diamond cubic Si (Fd-3m, cubic), complex formed by a substitutional nitrogen dopant and a substitutional selenium dopant (N(Si)–Se(Si)), charge 0, spin 1/2, about C3v symmetry, nucleus: Si with 4 Si at 2.35 to 2.41 Å, 5.91 Å from the atom with the most spin, mean of 6 alike by r2SCAN on HSE06 geometries (remark: the cell is far too small for this state; sensitive to the k-mesh; the isotropic part lacks core polarization) → ²⁹Si a_iso -14.7 MHz, ²⁹Si anisotropic hyperfine parameter b (with A∥ = a + 2b) -0.59 MHz
TaB2 (P6/mmm, hexagonal), platinum at the boron position (Pt(B)) by r2SCAN (remark: not checked against measurements; the ideal crystal is unstable in this method) → Pt impurity formation energy, referenced to bulk Pt and bulk B 1.75 eV
wurtzite GaN (P63mc), Ge on Ga's site next to interstitial F, charge +1, spin 1/2, about C1 symmetry, nucleus: Ga with 4 N at 1.95 to 1.97 Å, 2.65 Å from the atom with the most spin by HSE06 (remark: this charge is never the stable one; the isotropic part lacks core polarization) → ⁶⁹Ga A-tensor eigenvalue of least magnitude -32.3 MHz, intermediate-magnitude principal value of the ⁶⁹Ga hyperfine tensor -34.4 MHz, principal value of A(⁶⁹Ga) with the greatest magnitude -35.5 MHz
amorphous Ga-Zn oxide (Ga:Zn = 2:1), Zn atom (bonded to 3 O; 3.86 Å from the defect) at interstitial H (charge -1; as a hydroxyl; nearest metals Ga at 2.5 Å, Ga at 2.7 Å, Ga at 3.1 Å, Ga at 3.3 Å and Ga at 3.3 Å) by LAK on r2SCAN geometries (remark: such values missed their lab check; a learned potential made the glass; metals trap two of the electrons; includes a lasting rearrangement of the glass) → nuclear quadrupole coupling constant C_Q of ⁶⁷Zn 46.3 MHz
non-crystalline In–Ga–Zn oxide with [In]:[Ga]:[Zn] = 10:1:1, O atom (bonded to 4 In; 3.57 Å from the defect) at an O vacancy (charge +2; the missing O was bonded to 4 In; nearest metals In at 2.2 Å, In at 2.4 Å, In at 2.7 Å, In at 2.8 Å and In at 3.5 Å) by r2SCAN (remark: not checked against measurements; a learned potential made the glass; without the cell's charged background, about 0.2 eV higher per unit of positive charge; with the core hole its sign may differ) → O 1s XPS binding energy shift (initial-state approximation) referenced to the mean of all O sites in the defect-free film 0.40 eV, initial-state oxygen 1s core-electron binding energy minus that of the same atom without the defect 0.13 eV
C (Fd-3m), Mg on C's site next to interstitial H, charge +1, spin 1, about C3v symmetry, nucleus: C with 4 C at 1.52 to 1.55 Å, 2.28 Å from the atom with the most spin, mean of 6 alike by HSE06 → principal ¹³C hyperfine coupling constant of smallest magnitude 10.6 MHz, principal ¹³C hyperfine coupling constant of intermediate magnitude 10.7 MHz, largest-magnitude principal value of the ¹³C hyperfine tensor 18.9 MHz, part of the ¹³C hyperfine constant a_iso due to core-electron spin polarization -2.63 MHz
O vacancy in the near-interface region of the SiO2/4H-SiC stack with polar interfaces, model 3, 4.4 Å into the amorphous SiO2 from interface 2, the C face, (000-1), of 4H-SiC against SiO2, at a site bonded to 2 Si by HISS (remark: one site in one model; the same calculation in HSE06 missed its lab check) → U_eff (q = +1) -2.06 eV
alpha-quartz SiO2 (P3221), Ga on Si's site next to Zr on Si's site, net spin 1 μB at charge 0 and 0 μB at charge -1 by HSE06 + one-dimensional multiphonon theory (remark: the pair isn't bound at some charges; the carrier changes its orbital on the way; from an extrapolated curve; near or past the s-wave limit, so it only shows fast capture; depends on where the coupling is taken; such values missed their lab check badly, and real capture can be far faster) → direct NMP hole capture cross section, 300 K, charge state -1 1.2e-13 cm², direct NMP hole capture cross section, 150 K, charge state -1 2e-13 cm², direct NMP hole capture cross section, 450 K, charge state -1 9.3e-14 cm², direct multiphonon rate coefficient for hole capture at room temperature into the defect with initial charge q = -1 6.9e-07 cm³/s, thermal activation energy of σ_p near 300 K, hole capture by the defect in charge state -1 -0.02 eV